Formula; Case; Theory; Mean energy of formation per adsorbate from CH4(g) and H2(g) at 10.1 per nm² [eV]
surface-bound CH3C on the (100) facet of iridium; A = 1.19 nm²; rev-vdW-DF2; 1.28